DFT results

crystal	functional	remark	result
amorphous Hf0.71Ba0.17Al0.12O1.18N0.393	r2SCAN	a learned potential made the glass	static dielectric constant 17.7
amorphous 61Al2O3·39Sc2O3	r2SCAN with HSE06's shift	a learned potential made the glass	calculated Tauc gap 5.72 eV; refractive index at 633 nm 1.844
amorphous Si22Te78	r2SCAN with HSE06's shift	a learned potential made the glass; this method failed a lab check: Tauc gap, between like materials	calculated Tauc gap 0.941 eV
amorphous 75.4In2O3·24.6SnO2	r2SCAN+rVV10	a learned potential made the glass	density 6.897 g/cm³; Young's modulus 112 GPa; mean coordination of the cations 5.78; mean bond length 2.156 Å; formation energy -1.78 eV/atom
amorphous Si0.83Zr0.17O0.24N1.173	r2SCAN	a learned potential made the glass	static dielectric constant 10.8
amorphous Ge32Ga5Te63	HSE06	a learned potential made the glass	calculated gap without tail states 1.26 eV
amorphous Ge11As23Se66	r2SCAN	a learned potential made the glass	static dielectric constant 10.7
amorphous Hf0.66Si0.34O1.195N0.537	r2SCAN	a learned potential made the glass	static dielectric constant 15.0
amorphous 51.3Nb2O5·15.9La2O3·23GeO2·9.7Ga2O3	r2SCAN	a learned potential made the glass	static dielectric constant 18.0
amorphous Ge37Ga20S30Te13	r2SCAN with HSE06's shift	a learned potential made the glass	refractive index at 1550 nm 3.553
amorphous As19Ge8Se51.1Te21.9	HSE06	a learned potential made the glass	calculated gap without tail states 1.85 eV
amorphous 25.8Y2O3·47.8ZrO2·26.4HfO2	r2SCAN with HSE06's shift	a learned potential made the glass	calculated Tauc gap 5.28 eV; refractive index at 633 nm 2.070